According to PBEsol, wurtzite-stannite Cu2CdSiS4 (at 5 GPa) has a photon energy at which the absorption coefficient reaches 10 μm⁻¹ of 2.815 eV, a R(589 nm) of 27.37 %, a 589 nm refractive index of 3.190, an extinction coefficient at 589 nm of 0.115, a 193 nm refractive index of 2.231 and an extinction coefficient at 193 nm of 1.696.

According to PBEsol, Mg3Cu2Zn (space group Cmmm) has a V/N of 15.7 A^3/atom.

According to HSE06, FeCoPd4Ni5 (space group Cm) (-1.5% biaxial strain in the (001) plane) has a DOS within ~0.4 eV of EF of 0.326 states/eV per atom, a spin polarisation in the vicinity of the Fermi level of -39.07 % and a largest local spin magnetic moment μ_spin of 3.502 Bohr magnetons.

At the r²SCAN+rVV10 level, SrCdSCl2 (space group P2/m) shows a harmonic mean of the directional hole effective masses of 0.810 m_e.